First-principles data

rev-vdW-DF2 predicts that BiMnS3 (C2/m) (+2.25% biaxial (010) strain at constant perpendicular cell length) has a largest on-site spin moment of 2.635 Bohr magnetons, a strain energy per atom of 4.574 meV per atom and an average in-plane stress (σxx + σyy)/2 (tensile > 0) of 1.576 GPa.
DFT-PBEsol predicts that a sheet of WMoSeS2Te (+1.6% uniaxial strain along a shortest lattice vector) (remark: doubtful) has an ionization potential of 5.90 eV.